Simulation summary

Q: What does DD-PBE0 on HSE06 geometries give for the Ti-Si pair (TiHf–SiHf) in HfSiO₄ (hafnium(IV) silicate) (space group I4₁/amd, #141) (charge -1, spin 1/2, about Cs symmetry, nucleus: Ti with 7 O at 1.97 to 2.21 Å, part of the defect and with the most spin)?
A: The net spin on the atom (in its Voronoi cell) is 0.921 electrons.

Q: What does rev-vdW-DF2 give for Ta_6 cluster on 1L-WS₂ (minimum-energy configuration found, non-reacted with the surface) (remark: the same calculation in r2SCAN+rVV10 missed its lab check; the intact adatom is only metastable; rests on an intact structure that is metastable against reacting with the surface)?
A: The binding energy per atom against isolated adatoms (positive if bound) is 3.49 eV and the energy to detach one atom as an isolated adatom is 4.96 eV.

Task: estimate the DFT (r2SCAN) result for Ti on La's site in hexagonal La2O3 (space group P-3m1) (charge -1, atom: O with 3 La at 2.26 to 2.36 Å, 3.3 Å from the defect) (remark: the ground state's spin is unsure).
Answer: Bader charge of O (ground state) -1.34 e and change in the Bader charge of O (from the perfect crystal) 0.02 e

Q: What does PBEsol ΔSCF on r2SCAN+rVV10 geometries give for a Ti atom (bonded to 4 Cl, and to O of the surface) of intact adsorbed TiCl4 on fluorinated monoclinic HfO₂(001) surface with 7.6 bridging F atoms per nm² (at a coverage of 0.95/nm²) (remark: its lab check passed, but had no case like this; one of several forms of this termination; the surface is metastable, as it has a lower form; its calibration, in a metal, may not carry over; less sure, as electrons probably drifted into a level that the hole pulls down; less sure for a transition metal in a compound)?
A: The core-level Ti 2p3/2 binding energy (from the vacuum level of the adsorbate-free surface, calibrated to one measured line) is 463.54 eV.

Q: What does r2SCAN+rVV10 give for the band of the symmetric C-H stretch of CH3 bonded to Si (3 modes per cell) at the reacting site after the step Ge-H* + SiMe3(NMe2) → Ge-SiMe3* + HNMe2 on H-terminated Ge(111) (one H per surface Ge atom) (A_cell = 1.2 nm²) (remark: the product may have lower forms)?
A: The harmonic wavenumber (intensity-weighted mean) is 3005 cm-1, the anharmonic wavenumber (Morse estimate) is 2877 cm-1 and the harmonic wavenumber with D in place of H is 2159 cm-1.

Q: What does hybrid DFT (HSE06) give for interstitial H in amorphous InGaZnO4 of low density (5.53 g/cm³) (remark: a learned potential made the glass; the activation energy is too high, to judge by measurements)?
A: The standard deviation over samples of the long-range migration barrier from the deepest site (charge +1) is 0.10 eV.

Q: What does r2SCAN on r2SCAN+rVV10 geometries give for a C atom (bonded to 3 H and C) of intact adsorbed acetic acid on F-covered AlN(0001) (3 F per 4 topmost Al) (at a coverage of 1.00/nm²) (remark: the slab has an unscreened polarization field; a bond of the surface opens)?
A: The Bader charge of C (ground state) is 0.04 e, the Bader charge of C (with the core hole, counting its charge) is -1.11 e and the adsorbate's gain of Bader electrons with the core hole (which overstates the charge transfer) is 0.13.

Q: What does BEEF-vdW on rev-vdW-DF2 geometries give for an ordered monolayer of the amine C18H39N (R-NH2 → RNH2*, R = octadecyl) on bare MgO(100) (4.55 molecules per nm², 2 per cell) (remark: this kind of calculation missed its lab check; such changes were mostly too negative)?
A: The change in work function on coating (the step in the vacuum level, with no band bending) is -1.50 eV.

Q: What does HSE06 on r2SCAN geometries give for an extra Ga atom in amorphous SiOₓ with x = 1.75 (charge state +3, EF at midgap, averaged over the lowest-energy site of each cell) (remark: not checked against measurements; the glass is a bond-switching model)?
A: The solution energy (against a free Ga atom) is 3.81 eV.

Q: What does RPBE on rescaled r2SCAN geometries give for a free-standing 3.01 nm thick (0001) film of Ti (space group P63/mmc) (13 atomic layers) (remark: not checked against measurements)?
A: The excess energy over the bulk crystal (0 K) is 0.131 eV/atom and the excess energy per nominal surface area (0 K) is 1.79 J/m².

Q: What does harmonic transition-state theory on optB88-vdW//rev-vdW-DF2 give for the reaction Hf(cyclo[C(CH2)CHCHCHCH])(CH3O)(MeCp)(CH3)* → Hf(CH3O)(MeCp)(CH3)* + cyclo[C(CH2)CHCHCHCH]* on Si-terminated HfSi(210) (axes b < c < a) (remark: the same calculation in rev-vdW-DF2 missed its lab check on barriers)?
A: The log10 of the backward rate constant in s⁻¹ (300 °C, per site at unit coverages) is -0.3.

Task: estimate the DFT (r2SCAN) result for Ti-doped 3C-SiC (F-43m) with 3.12% of the C sites substituted (1.5×10²¹ cm⁻³) (periodic dopant array, charge state q = 0, cell fixed to the undoped r2SCAN lattice, local symmetry 3m, no SOC) (remark: not checked against measurements).
Answer: number of free carriers per dopant in the host's bands 0.00

Q: What does DFT (r2SCAN) give for a vacancy of C in 3C-SiC (space group F-43m) (net spin 1 μB at charge +1 and 0 μB at charge 0) (remark: from an extrapolated curve; such barriers missed their lab check, and real ones can be far lower)?
A: The classical capture barrier from the configuration-coordinate curves (hole capture at charge 0) is 0.35 eV.

Task: estimate the RPBE result for the perfect bcc lattice of molybdenum (uniaxial extension normal to (332), 0 K, transverse dimensions held constant, no shearing, minimal periodic cell forbids slip, + = tension).
Answer: normal stress (at 18% strain) 35.0 GPa, normal stress (at 21% strain) 37.1 GPa, normal stress (at 24% strain) 38.7 GPa, normal stress (at 27% strain) 39.9 GPa, normal stress (at 30% strain) 40.6 GPa and normal stress (at 33% strain) 40.8 GPa

Task: estimate the harmonic transition-state theory on rev-vdW-DF2 result for the reaction Co(acac)3* → Co(acac)2* + acac* on Si-terminated CoSi2(111) precovered with 4.0 Si per nm² (1.49 nm² cell, acac: acetylacetonate) (remark: this method missed its lab check on clean surfaces' barriers; the surface itself rearranges; DFT didn't follow the whole path).
Answer: log10 of the backward rate constant in s⁻¹ (300 °C, per site at unit coverages) -3.0

Q: What does DFT-PBEsol give for a single Ti adatom at a type-A step edge (square microfacet) of Au(111) (remark: the same calculation in r2SCAN+rVV10 missed its lab check on barriers; the adatom is metastable, as it's lower once it enters or rearranges the surface; it may sink or react before it hops)?
A: The hopping barrier on the upper terrace is 0.066 eV, the hopping barrier along the step's foot is 0.629 eV, the barrier for descending the step by a hop, from its upper edge is 0.697 eV and the Ehrlich-Schwoebel barrier by a hop (descent saddle less terrace saddle) is 0.631 eV.

Task: estimate the DFT (r2SCAN) result for a Ga atom (bonded to 5 O at 1.91 to 1.99 Å) in amorphous In-Ga-Zn-O (In:Ga:Zn = 1:4:1) (quenched, defect-free, sample ID 7) (remark: such values missed their lab check; a learned potential made the glass).
Answer: quadrupole coupling C_Q of ⁷¹Ga 16.7 MHz and field-gradient asymmetry η 0.52

Task: estimate the optB88-vdW on rev-vdW-DF2 geometries result for an ordered monolayer of the sulfonic acid C4H10O3S (R-SO3H → RSO3* + H*, R = butyl, H* on a surface anion) on bare tetragonal SrTiO3(001), TiO2-ended (2.2 molecules per nm², 2 per cell) (remark: not checked against measurements).
Answer: reaction energy per molecule (from the uncoated surface and the gas, negative if favourable) -3.22 eV

Q: What does B3LYP-D4/C-PCM give for aqueous Si(OH)3-Si(OH)3 (before any attack on the bond shown by the dash)?
A: The Si-Si distance (bond to the leaving group) is 2.336 Å.

Q: What does DD-PBE0 on r2SCAN geometries give for an excess Sn atom dissolved in porous OSG (SiCOH) at two methyl groups per three Si (averaged over the lowest-energy site in each cell) (remark: not checked against measurements; the glass is a bond-switching model)?
A: The transition level above valence band (+2/+1) is 4.21 eV and the transition level above valence band (+1/0) is 5.74 eV.

Q: What does r2SCAN on r2SCAN+rVV10 geometries give for a surface Al atom (bonded to 3 O, and to F of the adsorbate; 0.3 Å above the adsorbate-free surface's top heavy atom; one of 3 alike) beside the adsorbed product of the step WF5* → WF4* + F* (earlier: WF6 dissociates at its bond to F) on clean (0001)-oriented α-Al₂O₃ surface (at a coverage of 0.73/nm²) (remark: the product may have lower forms)?
A: The Bader charge of Al (ground state) is 2.48 e, the Bader charge of Al (with the core hole, counting its charge) is 2.98 e and the range of the initial-state Al 2p3/2 shifts over the like atoms (highest less lowest) is 1.04 eV.

Task: estimate the ωB97X-D3(BJ) result for gaseous W(CO)5(NMe3)⁻ (doublet, anion of: pentacarbonyl(trimethylamine)tungsten).
Answer: shortest W-C distance (center to ligand) 1.948 Å, longest W-C distance (center to ligand) 2.036 Å, W-N distance 2.744 Å, smallest C-W-C angle 89 degrees, largest C-W-C angle 174 degrees and smallest C-W-N angle 85 degrees

Task: estimate the DFT (r2SCAN) result for an O atom (bonded to 3 In; 3.82 Å from the defect) at an O vacancy with one H 4.0 Å away (charge -1; as H on metal; the missing O was bonded to 2 In and 2 Zn; the metals nearest to the vacant site are In at 1.3 Å, In at 1.7 Å, In at 2.8 Å, Zn at 3.8 Å and Ga at 3.8 Å) in amorphous In-Ga-Zn-O (In:Ga:Zn = 3:1:2) (remark: such values missed their lab check; a learned potential made the glass; metals trap two of the electrons, and in HSE06 such forms are almost never as stable as charge +1).
Answer: quadrupole coupling C_Q of ¹⁷O 4.75 MHz and field-gradient asymmetry η 0.33

Q: What does optB86b-vdW on r2SCAN geometries give for scandium impurity atoms dissolved in ZrB₂ (zirconium boride) (space group P6/mmm, #191) (element-rich limits at μi = μi(pure element) or where a vacancy formation energy reaches zero, other compounds neglected) (remark: the same calculation in r2SCAN missed its lab check; may not be converged with the cell's size; this route is in doubt)?
A: The equilibrium activation energy of diffusion by Zr vacancies, from its most stable site (Zr-rich) is 11.41 eV and the equilibrium activation energy of diffusion by Zr vacancies, from its most stable site (B-rich) is 8.25 eV.